First-principles data

Task: estimate the HSE06 on r2SCAN geometries result for an O atom (bonded to 2 In and 2 Zn; 3.57 Å from the defect) at interstitial H (charge -1; as H on metal; nearest metals In at 1.8 Å, Ga at 2.8 Å, In at 3.1 Å, In at 3.1 Å and Zn at 3.2 Å) in low-density a-InGaZnO4 (ρ = 4.75 g/cm³) (remark: such values missed their lab check; a learned potential made the glass; usually not the lowest form at this charge; the sign means little, as η is near 1).
Answer: ¹⁷O quadrupolar coupling constant C_Q 1.54 MHz